First-principles data

formula	space group	method	calculated energy gap [eV]	measured
monoclinic Ba₃Br₄Cl₄	C2/m	hybrid DFT (HSE06)	3.13	-
rhombohedral Hf₂TiCS₂	R3̄m	DFT (r2SCAN)	0.00	-
triclinic Tc₅ZnGa₃Si₆	P1̄	hybrid DFT (HSE06)	1.10	-
Zr5Si3O	P63/mcm	DFT (r2SCAN)	0.00	-
tetragonal LiSnSb	P4/nmm	DFT (r2SCAN)	0.00	-
monoclinic WOBr₃	C2/m	hybrid DFT (HSE06)	1.34	-
cubic Sc₃GaN	Pm3̄m	DFT (r2SCAN)	0.00	-
orthorhombic TeO₂	Fdd2	an optimally tuned hybrid with spin-orbit coupling	4.87	TeO2 (P41212): optical gap = 3.5 eV